DFT results

Formula & Case & Method & Remark & E$_{vac}$ − E$_{CBM}$(bulk) averaged over both faces [eV] \\
\hline
a free-standing (110) film of 5 cation layers cut from polar orthorhombic (Pmn21) HfO2 & indexed on a 3.4 × 5.1 × 3.8 Å cell, bare & one-shot HSE06 on r²SCAN+rVV10 orbitals and geometries & not checked against measurements; the k-mesh can miss a band edge & 2.43 \\